Computed values

hexagonal Co6Ge6Ti [P6/mmm]
functional: r²SCAN
cell length a: 4.987 Å
length of lattice vector c: 7.602 Å
ρ: 8.489 g cm⁻³
mean nearest-neighbor separation: 2.417 Å
min. Ti–1NN distance: 2.532 Å
first-shell Ti bond distance (max.): 3.132 Å